Computed values

Task: estimate the HSE06 result for a Pb atom occupying a Si lattice site (Pb_Si) in β-Si3N4 in P6_3/m, No. 176 (charge -1, spin 1/2, about Cs symmetry) (remark: this charge is never the stable one).
Answer: total spin population on the N atoms 0.65 electrons, total spin population on the Pb atoms 0.29 electrons and total spin population on the Si atoms 0.06 electrons